Calculated properties

| Formula | Space group | Theory | Result |
|---|---|---|---|
| Cu₃F₁₂K₄Li | #229 | r2SCAN shifted to the HSE06 gap | index of refraction at 589 nm 0.82 |
| CrPaRuO6 | P-31c | r2SCAN+U shifted to the HSE06 gap | index of refraction at 589 nm 1.70 |
| Ba₂F₁₄Fe₂Zn | #7 | r2SCAN+U shifted to the HSE06 gap | n(589 nm) at 18° from c 1.76; nb(589 nm) 1.52; index of refraction at 14° to the a-axis for a wavelength of 589 nm 1.53 |
| Cl₆Fe | #2 | r2SCAN+U+rVV10 shifted to the HSE06 gap | index of refraction at 42° to the a-axis for a wavelength of 589 nm 1.94; n(589 nm) at 38° from c 2.00; refractive index at 589 nm for light polarized at 30° to b 3.73 |
| As₃FrRb | #69 | r2SCAN+rVV10 shifted to the HSE06 gap | index of refraction at 589 nm 1.51 |
| MgP3O9 | Cc | r2SCAN shifted to the HSE06 gap | index of refraction at 589 nm 1.09 |
| Ba3CdRe2O9 | P-3m1 | r2SCAN shifted to the HSE06 gap | index of refraction at 589 nm 2.20 |
| K₂SSe₂Tl₂ | #12 | r2SCAN shifted to the HSE06 gap + SOC | index of refraction at 589 nm 2.02 |
| F₂O₂Rb | #2 | r2SCAN+rVV10 shifted to the HSE06 gap | index of refraction at 589 nm 2.52 |
| AgCl₆Cs₂I | #139 | r2SCAN+rVV10 shifted to the HSE06 gap | index of refraction at 589 nm 0.86 |
| Cs3LaF7 | Cm | r2SCAN shifted to the HSE06 gap | index of refraction at 589 nm 1.39 |
| LiBa3Ir2O9 | P63/mmc | r2SCAN shifted to the HSE06 gap | index of refraction at 589 nm 1.76 |